{"compound": "Re substituting for Mo at the Σ5 (310)[001] symmetric tilt grain boundary in bcc Mo", "system": "Re at one atom per 0.31 nm² of GB, loading along the GB normal at 0 K, no Poisson relaxation, 52-site bicrystal cell, narrowest dimension 5.2 Å, GB separation 13 Å, strain from clean bicrystal length L0, σ > 0 in tension", "method": "PBEsol", "remark": "not fully relaxed", "normal stress (at 14.25% strain) [GPa]": 18.6, "normal stress (at 15% strain) [GPa]": 20.3}
{"compound": "the Σ5 (210)[001] symmetric tilt grain boundary in fcc Cu", "system": "pulled along its normal at 0 K with the lateral lattice held, 30-site bicrystal 3.6 Å across at its narrowest with boundaries 12 Å apart, 520 eV cutoff, strain counted from the clean bicrystal's length, tension positive", "method": "r²SCAN", "normal stress (at 18% strain) [GPa]": 19.5}